vdW-DF-cx run on BaFeCoP2 in I-4m2, neutral iron antisite on the cobalt site, 25 atoms/cell finished: DOS within ~0.4 eV of E_F = 0.520 states/eV per atom
optB88-vdW run on Zr3NbC2N2 in P-6m2, neutral zirconium monovacancy (next to 3 C and 3 N), 32 atoms/cell finished: DOS within ~0.4 eV of E_F = 0.302 states/eV per atom